dielectric-dependent range-separated hybrid r2SCAN run on S-for-P substitution in suspended monolayer black phosphorus finished: stable charge state at midgap Fermi level = 0.00 e, most positive thermodynamically stable charge = 1 e, stable charge state, min. = -1 e